Q: What does r²SCAN give for the tungsten rhenium sulfide WReS4 in No. 2 (remark: doubtful: it includes the strain energy of another functional's geometry)?
A: The energy of formation is -0.70 eV per atom.